Mn<sub>4</sub>Nb<sub>5</sub>V (P4/mmm, No. 123) | r²SCAN | average net Bader charge per Nb atom: 0.56 e | average net Bader charge per V atom: 0.19 e | average net Bader charge per Mn atom: -0.74 e
HgNaPd (Imma, No. 74) | r²SCAN | average net Bader charge per Na atom: 0.81 e | average net Bader charge per Pd atom: -0.49 e | average net Bader charge per Hg atom: -0.32 e
Mn<sub>12</sub>P<sub>7</sub>U<sub>2</sub> (P-6, No. 174) | r²SCAN | average net Bader charge per U atom: 1.43 e | average net Bader charge per Mn atom: 0.57 e | average net Bader charge per P atom: -1.39 e
CaIn<sub>5</sub>Ru (P4/mmm, No. 123) | r²SCAN | average net Bader charge per Ca atom: 1.29 e | average net Bader charge per Ru atom: -0.91 e | average net Bader charge per In atom: -0.08 e
Mn2Fe(CN)6 (P-31m) | r²SCAN | average net Bader charge per Mn atom: 1.58 e | average net Bader charge per Fe atom: 1.05 e | average net Bader charge per C atom: 0.89 e | average net Bader charge per N atom: -1.60 e
F<sub>5</sub>Ni<sub>3</sub>O (Pmn2<sub>1</sub>, No. 31) | r²SCAN+U | average net Bader charge per Ni atom: 1.52 e | average net Bader charge per O atom: -0.79 e | average net Bader charge per F atom: -0.75 e
PtRhSb<sub>6</sub> (C2/m, No. 12) | r²SCAN+rVV10 | average net Bader charge per Rh atom: -0.60 e | average net Bader charge per Pt atom: -0.89 e | average net Bader charge per Sb atom: 0.25 e
Cu<sub>2</sub>In<sub>2</sub>Ti<sub>3</sub> (Cmmm, No. 65) | r²SCAN | average net Bader charge per Ti atom: 1.09 e | average net Bader charge per Cu atom: -0.79 e | average net Bader charge per In atom: -0.85 e
Cs3SbCl7 (P4/mbm) | r²SCAN+rVV10 | average net Bader charge per Cs atom: 0.88 e | average net Bader charge per Sb atom: 1.96 e | average net Bader charge per Cl atom: -0.66 e
LaLiO<sub>2</sub> (P2<sub>1</sub>/c, No. 14) | r²SCAN | average net Bader charge per Li atom: 0.88 e | average net Bader charge per La atom: 2.06 e | average net Bader charge per O atom: -1.47 e
CuInRhSr (R3m, No. 160) | r²SCAN | average net Bader charge per Sr atom: 1.38 e | average net Bader charge per Rh atom: -1.12 e | average net Bader charge per Cu atom: -0.34 e | average net Bader charge per In atom: 0.08 e
Ba<sub>2</sub>Pd<sub>3</sub>Sb<sub>4</sub>Zn (P-4m2, No. 115) | r²SCAN+rVV10 | average net Bader charge per Ba atom: 1.28 e | average net Bader charge per Pd atom: -0.64 e | average net Bader charge per Zn atom: 0.22 e | average net Bader charge per Sb atom: -0.21 e
Hf<sub>2</sub>PtRh (Pmc2<sub>1</sub>, No. 26) | r²SCAN | average net Bader charge per Hf atom: 1.74 e | average net Bader charge per Rh atom: -1.58 e | average net Bader charge per Pt atom: -1.89 e
BaNiSr<sub>2</sub> (Cmcm, No. 63) | r²SCAN+rVV10 | average net Bader charge per Ba atom: 0.61 e | average net Bader charge per Sr atom: 0.72 e | average net Bader charge per Ni atom: -2.06 e
Cu2InBSe4 (I-4) | r²SCAN | average net Bader charge per Cu atom: 0.41 e | average net Bader charge per In atom: 1.11 e | average net Bader charge per B atom: 0.79 e | average net Bader charge per Se atom: -0.68 e
ScPt2Zn (Pmmn) | r²SCAN | average net Bader charge per Sc atom: 1.68 e | average net Bader charge per Pt atom: -1.05 e | average net Bader charge per Zn atom: 0.43 e
Cl<sub>6</sub>InK<sub>2</sub>Rb<sub>3</sub> (C2/m, No. 12) | r²SCAN+rVV10 | average net Bader charge per Rb atom: 0.85 e | average net Bader charge per K atom: 0.85 e | average net Bader charge per In atom: 0.77 e | average net Bader charge per Cl atom: -0.84 e
MnPtTi<sub>2</sub> (Fm-3m, No. 225) | r²SCAN | average net Bader charge per Ti atom: 1.35 e | average net Bader charge per Mn atom: -0.42 e | average net Bader charge per Pt atom: -2.28 e
CaCu<sub>3</sub>Ga<sub>5</sub> (Cmcm, No. 63) | r²SCAN | average net Bader charge per Ca atom: 1.45 e | average net Bader charge per Cu atom: -0.49 e | average net Bader charge per Ga atom: 0.00 e
Al<sub>4</sub>CrFe (P4/mmm, No. 123) | r²SCAN | average net Bader charge per Cr atom: -0.90 e | average net Bader charge per Fe atom: -2.52 e | average net Bader charge per Al atom: 0.85 e
olivine-type EuGeNaO<sub>4</sub> | r²SCAN | average net Bader charge per Na atom: 0.88 e | average net Bader charge per Eu atom: 2.15 e | average net Bader charge per Ge atom: 2.40 e | average net Bader charge per O atom: -1.36 e
CuGeIrRh (F-43m, No. 216) | r²SCAN | average net Bader charge per Rh atom: -0.29 e | average net Bader charge per Ir atom: -0.67 e | average net Bader charge per Cu atom: 0.32 e | average net Bader charge per Ge atom: 0.64 e
F<sub>2</sub>PoRa<sub>2</sub> (I4/mmm, No. 139) | r²SCAN+rVV10 | average net Bader charge per Ra atom: 1.58 e | average net Bader charge per Po atom: -1.39 e | average net Bader charge per F atom: -0.88 e
ilmenite-type ZnGeO3 (R-3) | r²SCAN | average net Bader charge per Zn atom: 1.39 e | average net Bader charge per Ge atom: 2.52 e | average net Bader charge per O atom: -1.30 e
SrRu2Zn2C (P4/mmm) | r²SCAN | average net Bader charge per Sr atom: 1.37 e | average net Bader charge per Ru atom: -0.07 e | average net Bader charge per Zn atom: -0.10 e | average net Bader charge per C atom: -1.03 e
BaCu<sub>2</sub>Ga (P6<sub>3</sub>/mmc, No. 194) | r²SCAN | average net Bader charge per Ba atom: 1.16 e | average net Bader charge per Cu atom: -0.43 e | average net Bader charge per Ga atom: -0.31 e
BaCl<sub>3</sub>Cu (P2<sub>1</sub>/c, No. 14) | r²SCAN+rVV10 | average net Bader charge per Ba atom: 1.61 e | average net Bader charge per Cu atom: 0.55 e | average net Bader charge per Cl atom: -0.72 e
pyrochlore Mn<sub>2</sub>O<sub>7</sub>Y<sub>2</sub> | r²SCAN+U | average net Bader charge per Y atom: 2.25 e | average net Bader charge per Mn atom: 2.04 e | average net Bader charge per O atom: -1.23 e
CrCs<sub>2</sub>F<sub>10</sub>H<sub>4</sub> (P2<sub>1</sub>/c, No. 14) | r²SCAN+U | average net Bader charge per Cs atom: 0.96 e | average net Bader charge per Cr atom: 2.33 e | average net Bader charge per H atom: 0.75 e | average net Bader charge per F atom: -0.72 e
SSc<sub>4</sub>Se<sub>2</sub>Zn (P2/m, No. 10) | r²SCAN | average net Bader charge per Zn atom: -1.78 e | average net Bader charge per Sc atom: 1.58 e | average net Bader charge per Se atom: -1.47 e | average net Bader charge per S atom: -1.59 e
YCuAs2 (I4/mmm) | r²SCAN | average net Bader charge per Y atom: 1.77 e | average net Bader charge per Cu atom: 0.11 e | average net Bader charge per As atom: -0.94 e
AgIn<sub>4</sub>Sr (Cmcm, No. 63) | r²SCAN | average net Bader charge per Sr atom: 1.35 e | average net Bader charge per Ag atom: -0.68 e | average net Bader charge per In atom: -0.17 e